Calculated properties

Crystal  System  Theory  Remark  Result
amorphous In-Ga-Zn oxide (In:Ga:Zn = 2:3:1)  In atom (neighbours O at 2.10, 2.10, 2.13, 2.21 and 2.33 Å; nearest metal In at 2.99 Å; 1.94 Å from the defect) at an O vacancy with one H 3.0 Å away (charge 0; as H on metal; the missing O was bonded to 2 In, 1 Ga and 1 Zn; the metals nearest to the vacant site are In at 1.9 Å, In at 2.0 Å, In at 2.6 Å, In at 2.9 Å and In at 3.4 Å)  HSE06 on r²SCAN geometries  a learned potential made the glass; the structure isn't a minimum in HSE06; this form is never the stable one in HSE06  Ns↑ − Ns↓ in the atom's PAW sphere 0.035 electrons; p-orbital spin population in the atom's PAW sphere 0.039 electrons; atomic d spin population ρd within the PAW radius 0.011 electrons
amorphous Ga2O3 (a-Ga2O3)  Ga atom (neighbours O at 1.89, 1.90, 1.91, 1.92 and 1.99 Å; nearest metal Ga at 2.76 Å; 4.85 Å from the defect) at an O vacancy holding one H (charge 0; as H on metal; the missing O was bonded to 3 Ga; nearest metals Ga at 2.0 Å, Ga at 2.1 Å, Ga at 2.1 Å, Ga at 3.0 Å and Ga at 3.2 Å)  r2SCAN meta-GGA  a learned potential made the glass; this form is never the stable one in HSE06  Ns↑ − Ns↓ in the atom's PAW sphere 0.002 electrons; p-orbital spin population in the atom's PAW sphere 0.004 electrons; atomic d spin population ρd within the PAW radius 0.004 electrons
amorphous Ga-Zn-O with Ga:Zn = 5:1  O atom (neighbours Ga at 1.85 Å (which has 4 O), Ga at 1.86 Å (3 O), Ga at 1.89 Å (4 O); 2.87 Å from the defect) at an O vacancy holding one H (charge 0; as H on metal; the missing O was bonded to 3 Ga; nearest metals Ga at 1.6 Å, Ga at 1.7 Å, Ga at 2.3 Å, Ga at 3.3 Å and Ga at 3.4 Å)  r2SCAN meta-GGA  a learned potential made the glass; this form is never the stable one in HSE06  Ns↑ − Ns↓ in the atom's PAW sphere 0.005 electrons; p-orbital spin population in the atom's PAW sphere 0.023 electrons
amorphous In-Ga-O with In:Ga = 1:5  O atom (neighbours Ga at 1.89 Å (which has 3 O), Ga at 1.90 Å (5 O), Ga at 1.93 Å (5 O); 2.57 Å from the defect) at an O vacancy with one H 2.1 Å away (charge 0; as H on metal; the missing O was bonded to 3 Ga; the metals nearest to the vacant site are Ga at 1.7 Å, Ga at 2.2 Å, Ga at 2.4 Å, Ga at 3.2 Å and Ga at 3.4 Å)  r2SCAN meta-GGA  a learned potential made the glass; this form is never the stable one in HSE06  Ns↑ − Ns↓ in the atom's PAW sphere 0.007 electrons; p-orbital spin population in the atom's PAW sphere 0.065 electrons
amorphous In-Zn-O with In:Zn = 2:1  O atom (neighbours In at 2.13 Å (which has 6 O), In at 2.18 Å (5 O), In at 2.19 Å (6 O), In at 2.23 Å (4 O); 2.61 Å from the defect) at an O vacancy with one H 3.1 Å away (charge 0; as H on metal; the missing O was bonded to 3 In and 1 Zn; the metals nearest to the vacant site are In at 1.8 Å, In at 2.2 Å, In at 2.2 Å, In at 3.4 Å and In at 3.5 Å)  r2SCAN meta-GGA  a learned potential made the glass; the structure isn't a minimum in HSE06; this form is never the stable one in HSE06  Ns↑ − Ns↓ in the atom's PAW sphere 0.003 electrons; p-orbital spin population in the atom's PAW sphere 0.043 electrons
amorphous Ga-Zn-O with Ga:Zn = 1:1  Ga atom (neighbours O at 1.82, 1.82, 1.85 and 1.88 Å; nearest metal Zn at 2.88 Å; 4.63 Å from the defect) at an O vacancy holding one H (charge 0; as H on metal; the missing O was bonded to 1 Ga and 2 Zn; nearest metals Ga at 1.7 Å, Zn at 2.0 Å, Zn at 2.1 Å, Ga at 2.9 Å and Zn at 3.3 Å)  r2SCAN meta-GGA  a learned potential made the glass; it may ionize in a larger cell; this form is never the stable one in HSE06  Ns↑ − Ns↓ in the atom's PAW sphere 0.006 electrons; p-orbital spin population in the atom's PAW sphere 0.005 electrons; atomic d spin population ρd within the PAW radius 0.000 electrons
amorphous In-Ga-O with In:Ga = 1:1  Ga atom (neighbours O at 1.84, 1.90 and 1.91 Å; nearest metal In at 3.06 Å; 2.83 Å from the defect) with the most spin in its sphere at an O vacancy holding one H (charge 0; as H on metal; the missing O was bonded to 1 In and 2 Ga; nearest metals Ga at 1.8 Å, In at 2.1 Å, Ga at 2.8 Å, In at 3.5 Å and Ga at 3.7 Å)  LAK on r²SCAN geometries  a learned potential made the glass; it may ionize in a larger cell; this form is never the stable one in HSE06  Ns↑ − Ns↓ in the atom's PAW sphere 0.189 electrons; p-orbital spin population in the atom's PAW sphere 0.131 electrons; atomic d spin population ρd within the PAW radius -0.006 electrons
a-In–Ga–Zn–O with cation ratio In:Ga:Zn = 4:2:3  H atom (neighbours In at 1.89 Å (which has 4 O), In at 1.91 Å (4 O); nearest O at 2.78 and 2.85 Å) at an O vacancy holding one H (charge 0; as H on metal; the missing O was bonded to 3 In; nearest metals In at 2.1 Å, In at 2.2 Å, In at 2.3 Å, Ga at 3.0 Å and Zn at 3.4 Å)  HSE06 on r²SCAN geometries  a learned potential made the glass; it may ionize in a larger cell; this form is never the stable one in HSE06  Ns↑ − Ns↓ in the atom's PAW sphere 0.005 electrons
amorphous In-Zn-O with In:Zn = 1:1  Zn atom (neighbours O at 1.87, 1.93 and 1.95 Å; nearest metal Zn at 2.69 Å; 4.74 Å from the defect) at an O vacancy holding one H (charge 0; as H on metal; the missing O was bonded to 1 In and 2 Zn; nearest metals Zn at 1.8 Å, Zn at 1.9 Å, In at 2.7 Å, Zn at 3.2 Å and Zn at 3.7 Å)  LAK on r²SCAN geometries  a learned potential made the glass; this form is never the stable one in HSE06  Ns↑ − Ns↓ in the atom's PAW sphere -0.001 electrons; p-orbital spin population in the atom's PAW sphere 0.014 electrons; atomic d spin population ρd within the PAW radius 0.021 electrons
a-In–Ga–Zn–O with cation ratio In:Ga:Zn = 1:2:1  In atom (neighbours O at 2.09, 2.15, 2.21 and 2.32 Å; nearest metal Zn at 2.86 Å; 1.78 Å from the defect) with the most spin in its sphere at an O vacancy with one H 3.4 Å away (charge 0; as H on metal; the missing O was bonded to 1 In, 2 Ga and 1 Zn; the metals nearest to the vacant site are In at 1.8 Å, Zn at 2.0 Å, Ga at 2.5 Å, Ga at 3.2 Å and Ga at 3.3 Å)  LAK on r²SCAN geometries  a learned potential made the glass; this form is never the stable one in HSE06  Ns↑ − Ns↓ in the atom's PAW sphere 0.172 electrons; p-orbital spin population in the atom's PAW sphere 0.114 electrons; atomic d spin population ρd within the PAW radius -0.003 electrons
amorphous In-Ga-Zn oxide (In:Ga:Zn = 2:1:3)  In atom (neighbours O at 2.06, 2.09, 2.16, 2.16 and 2.19 Å; nearest metal Zn at 2.99 Å; 4.42 Å from the defect) at an O vacancy with one H 3.0 Å away (charge 0; as H on metal; the missing O was bonded to 2 In and 2 Zn; the metals nearest to the vacant site are In at 1.8 Å, Zn at 2.1 Å, Zn at 2.1 Å, Zn at 2.5 Å and Zn at 3.4 Å)  LAK on r²SCAN geometries  a learned potential made the glass; the structure isn't a minimum in HSE06; this form is never the stable one in HSE06  Ns↑ − Ns↓ in the atom's PAW sphere 0.003 electrons; p-orbital spin population in the atom's PAW sphere 0.002 electrons; atomic d spin population ρd within the PAW radius 0.001 electrons
amorphous InGaZnO4 with a low mass density of 4.75 g cm⁻³  In atom (neighbours O at 2.02, 2.11, 2.16 and 2.30 Å; H at 2.37 Å; nearest metal Zn at 2.80 Å; 2.32 Å from the defect) at an O vacancy holding one H (charge 0; as H on metal; the missing O was bonded to 3 In; nearest metals In at 2.2 Å, In at 2.3 Å, In at 2.4 Å, Zn at 3.2 Å and In at 3.7 Å)  LAK on r²SCAN geometries  a learned potential made the glass; it may ionize in a larger cell; this form is never the stable one in HSE06  Ns↑ − Ns↓ in the atom's PAW sphere 0.012 electrons; p-orbital spin population in the atom's PAW sphere 0.023 electrons; atomic d spin population ρd within the PAW radius 0.015 electrons
amorphous Ga-Zn-O with Ga:Zn = 1:5  O atom (neighbours Zn at 1.92 Å (which has 4 O), Zn at 1.93 Å (4 O), Zn at 2.00 Å (4 O), Zn at 2.03 Å (3 O); 6.33 Å from the defect) at an O vacancy holding one H (charge 0; as H on metal; the missing O was bonded to 2 Ga and 1 Zn; nearest metals Ga at 1.9 Å, Ga at 2.1 Å, Zn at 2.5 Å, Zn at 2.8 Å and Zn at 2.8 Å)  r2SCAN meta-GGA  a learned potential made the glass; it may ionize in a larger cell; this form is never the stable one in HSE06  Ns↑ − Ns↓ in the atom's PAW sphere 0.008 electrons; p-orbital spin population in the atom's PAW sphere 0.039 electrons
amorphous Ga-Zn oxide (Ga:Zn = 2:1)  Ga atom (neighbours O at 1.84, 1.84, 1.90 and 2.00 Å; nearest metal Zn at 2.80 Å; 2.71 Å from the defect) at an O vacancy (charge +1; the missing O was bonded to 2 Ga and 1 Zn; nearest metals Ga at 1.9 Å, Zn at 2.2 Å, Ga at 2.7 Å, Ga at 3.1 Å and Ga at 3.3 Å)  r2SCAN meta-GGA  a learned potential made the glass; this form is never the stable one in HSE06  Ns↑ − Ns↓ in the atom's PAW sphere 0.002 electrons; p-orbital spin population in the atom's PAW sphere -0.001 electrons; atomic d spin population ρd within the PAW radius 0.000 electrons
amorphous In-Ga-Zn oxide (In:Ga:Zn = 1:3:6)  O atom (neighbours Ga at 1.85 Å (which has 3 O), Zn at 1.96 Å (4 O), In at 2.14 Å (5 O); 3.1 Å from the defect) at an O vacancy holding one H (charge 0; as H on metal; the missing O was bonded to 1 Ga and 3 Zn; nearest metals Zn at 1.6 Å, Ga at 1.8 Å, Zn at 2.2 Å, Zn at 2.7 Å and Zn at 3.5 Å)  r2SCAN meta-GGA  a learned potential made the glass; this form is never the stable one in HSE06  Ns↑ − Ns↓ in the atom's PAW sphere 0.008 electrons; p-orbital spin population in the atom's PAW sphere 0.071 electrons
a-In–Ga–Zn–O with cation ratio In:Ga:Zn = 1:4:1  O atom (neighbours Ga at 1.84 Å (which has 4 O), Ga at 1.85 Å (3 O), Zn at 1.97 Å (4 O); 3.22 Å from the defect) at an O vacancy holding one H (charge 0; as H on metal; the missing O was bonded to 2 Ga and 1 Zn; nearest metals Ga at 1.8 Å, Ga at 1.9 Å, Zn at 2.1 Å, Zn at 3.5 Å and In at 3.7 Å)  LAK on r²SCAN geometries  a learned potential made the glass; it may ionize in a larger cell; this form is never the stable one in HSE06  Ns↑ − Ns↓ in the atom's PAW sphere 0.007 electrons; p-orbital spin population in the atom's PAW sphere 0.064 electrons
a-In–Ga–Zn–O with cation ratio In:Ga:Zn = 1:1:2  Ga atom (neighbours O at 1.82, 1.83 and 1.84 Å; nearest metal Zn at 2.82 Å; 1.81 Å from the defect) with the most spin in its sphere at an O vacancy with one H 3.4 Å away (charge 0; as H on metal; the missing O was bonded to 1 Ga and 3 Zn; the metals nearest to the vacant site are Zn at 1.8 Å, Ga at 1.8 Å, Zn at 2.9 Å, Zn at 3.4 Å and Zn at 3.4 Å)  LAK on r²SCAN geometries  a learned potential made the glass; this form is never the stable one in HSE06  Ns↑ − Ns↓ in the atom's PAW sphere 0.049 electrons; p-orbital spin population in the atom's PAW sphere 0.077 electrons; atomic d spin population ρd within the PAW radius 0.014 electrons
amorphous In-Ga-Zn oxide (In:Ga:Zn = 4:1:1)  In atom (neighbours O at 2.02, 2.04, 2.08 and 2.12 Å; nearest metal In at 3.31 Å; 2.71 Å from the defect) at an O vacancy (charge +1; the missing O was bonded to 2 In, 1 Ga and 1 Zn; nearest metals Zn at 1.9 Å, Ga at 2.0 Å, In at 2.5 Å, In at 2.7 Å and Ga at 3.2 Å)  HSE06 on r²SCAN geometries  a learned potential made the glass; the structure isn't a minimum in HSE06; this form is never the stable one in HSE06  Ns↑ − Ns↓ in the atom's PAW sphere -0.001 electrons; p-orbital spin population in the atom's PAW sphere -0.001 electrons; atomic d spin population ρd within the PAW radius 0.000 electrons
a-In–Ga–Zn–O with cation ratio In:Ga:Zn = 2:1:2  O atom (neighbours In at 2.12 Å (which has 5 O), In at 2.13 Å (5 O), In at 2.27 Å (4 O); 4.45 Å from the defect) at an O vacancy holding one H (charge 0; as H on metal; the missing O was bonded to 1 In and 3 Zn; nearest metals Zn at 1.8 Å, Zn at 2.3 Å, Zn at 2.3 Å, In at 3.1 Å and Zn at 3.6 Å)  HSE06 on r²SCAN geometries  a learned potential made the glass; this form is never the stable one in HSE06  Ns↑ − Ns↓ in the atom's PAW sphere 0.008 electrons; p-orbital spin population in the atom's PAW sphere 0.067 electrons
amorphous In-Ga-O with In:Ga = 2:1  O atom (neighbours Ga at 1.82 Å (which has 4 O), In at 2.09 Å (6 O), In at 2.16 Å (4 O); 3.12 Å from the defect) at an O vacancy (charge +1; the missing O was bonded to 2 In and 1 Ga; nearest metals In at 2.0 Å, Ga at 2.0 Å, In at 2.0 Å, In at 3.5 Å and In at 3.9 Å)  r2SCAN meta-GGA  a learned potential made the glass; the structure isn't a minimum in HSE06; it may ionize in a larger cell; this form is never the stable one in HSE06  Ns↑ − Ns↓ in the atom's PAW sphere 0.008 electrons; p-orbital spin population in the atom's PAW sphere 0.040 electrons
amorphous In-Ga-Zn oxide (In:Ga:Zn = 3:1:2)  H atom (neighbours In at 1.93 Å (which has 5 O), In at 2.05 Å (4 O); nearest O at 2.56 and 2.58 Å) at an O vacancy with one H 2.2 Å away (charge 0; as H on metal; the missing O was bonded to 2 In and 1 Ga; the metals nearest to the vacant site are Ga at 1.7 Å, In at 2.0 Å, In at 2.4 Å, Ga at 3.4 Å and Zn at 3.5 Å)  r2SCAN meta-GGA  a learned potential made the glass; this form is never the stable one in HSE06  Ns↑ − Ns↓ in the atom's PAW sphere 0.032 electrons
amorphous In-Ga-Zn oxide (In:Ga:Zn = 5:1:6)  H atom (neighbours Zn at 1.72 Å (which has 3 O), Zn at 1.79 Å (3 O); nearest O at 2.59 and 2.70 Å) at an O vacancy holding one H (charge 0; as H on metal; the missing O was bonded to 1 In, 1 Ga and 2 Zn; nearest metals Ga at 1.6 Å, In at 2.0 Å, Zn at 2.6 Å, Zn at 2.7 Å and Zn at 2.7 Å)  LAK on r²SCAN geometries  a learned potential made the glass; it may ionize in a larger cell; this form is never the stable one in HSE06  Ns↑ − Ns↓ in the atom's PAW sphere 0.026 electrons